{"compound": "Hg2GePbBi4", "space_group": "I-4", "method": "DFT-HSE06", "cell volume per atom [Å^3/atom]": 37.3}
{"compound": "Ta2Mg3O8", "space_group": "R-3m, no. 166", "method": "DFT-PBEsol", "elastic tensor component C33 [GPa]": 224.0, "elastic tensor component C44 [GPa]": 53.45, "νH": 0.289, "speed of sound (longitudinal, polycrystalline) [km/s]": 5.691, "polycrystalline transverse sound velocity [km/s]": 3.098, "θD^el [K]": 449.8}